Computed values

formula; case; functional; remark; result
gaseous Sb(SH)2; name: bis(sulfanyl)antimony; r²SCAN-D4//ωB97X-D3(BJ); not checked against measurements; "ionisation energy (vertical) 7.37 eV; adiabatic ionisation energy 7.29 eV; electron affinity (vertical) 1.09 eV; electron affinity E(optimized neutral) − E(optimized anion) 1.74 eV; vertical detachment energy of the anion 1.89 eV"
gaseous SbO2; name: antimony dioxide; CCSD(T)//ωB97X-D3(BJ); not checked against measurements; "ionisation energy (vertical) 10.48 eV; electron affinity (vertical) 3.42 eV; electron affinity E(optimized neutral) − E(optimized anion) 3.64 eV; vertical detachment energy of the anion 3.57 eV"
gaseous MoCl2(OMe); name: dichloro(methoxo)molybdenum; B2GP-PLYP-D3(BJ)//ωB97X-D3(BJ); not checked against measurements; "ionisation energy (vertical) 8.53 eV; adiabatic ionisation energy 7.83 eV; electron affinity (vertical) 1.06 eV; electron affinity E(optimized neutral) − E(optimized anion) 1.60 eV; vertical detachment energy of the anion 2.57 eV"
gaseous TiH3(SH); name: trihydrido(sulfanyl)titanium; r²SCAN-D4//ωB97X-D3(BJ); not checked against measurements; "ionisation energy (vertical) 10.35 eV; adiabatic ionization potential with rearrangement of the cation 7.62 eV; electron affinity (vertical) 1.25 eV; electron affinity E(optimized neutral) − E(optimized anion) 1.72 eV; vertical detachment energy of the anion 1.92 eV"
gaseous PH2(NEtMe); name: (ethylmethylamino)phosphine; B2GP-PLYP-D3(BJ)//ωB97X-D3(BJ); not checked against measurements; "ionisation energy (vertical) 8.53 eV; adiabatic ionisation energy 7.66 eV"
gaseous TiF(OH)2; name: fluorodihydroxotitanium; ωB97M-V//ωB97X-D3(BJ); not checked against measurements; "ionisation energy (vertical) 8.40 eV; adiabatic ionisation energy 8.06 eV; electron affinity (vertical) 0.16 eV; electron affinity E(optimized neutral) − E(optimized anion) 0.41 eV; vertical detachment energy of the anion 0.96 eV"
gaseous Mo(dmae)2; name: bis(2-dimethylaminoethoxo)molybdenum; r²SCAN-D4//ωB97X-D3(BJ); "not checked against measurements; a ground state's spin is unsure"; "ionisation energy (vertical) 5.17 eV; adiabatic ionisation energy 4.59 eV"
gaseous ZnH(OEt); name: ethoxohydridozinc; B2GP-PLYP-D3(BJ)//ωB97X-D3(BJ); not checked against measurements; "ionisation energy (vertical) 9.63 eV; adiabatic ionisation energy 9.25 eV"
gaseous TiMe2; name: dimethyltitanium; PBE0-D3(BJ)//ωB97X-D3(BJ); not checked against measurements; "ionisation energy (vertical) 6.84 eV; adiabatic ionisation energy 6.68 eV; electron affinity (vertical) 0.41 eV; electron affinity E(optimized neutral) − E(optimized anion) 0.46 eV; vertical detachment energy of the anion 0.46 eV"
gaseous WH4; name: tungsten tetrahydride; ωB97M-V//ωB97X-D3(BJ); not checked against measurements; "ionisation energy (vertical) 8.93 eV; adiabatic ionisation energy 8.90 eV; electron affinity (vertical) 0.54 eV; electron affinity E(optimized neutral) − E(optimized anion) 0.96 eV; vertical detachment energy of the anion 1.40 eV"
gaseous GeH2(thf); name: dihydrido(tetrahydrofuran)germanium; ωB97M-V//ωB97X-D3(BJ); not checked against measurements; "ionisation energy (vertical) 7.88 eV; adiabatic ionisation energy 7.07 eV; AEA to a weakly bound anionic complex of fragments 0.57 eV; vertical photodetachment energy of the anion (loosely associated fragments) 1.28 eV"
gaseous SnOF2; name: difluorooxotin; CCSD(T)//ωB97X-D3(BJ); not checked against measurements; "ionisation energy (vertical) 11.36 eV; adiabatic ionisation energy 10.94 eV; electron affinity (vertical) 1.75 eV; electron affinity E(optimized neutral) − E(optimized anion) 2.95 eV; vertical detachment energy of the anion 4.15 eV"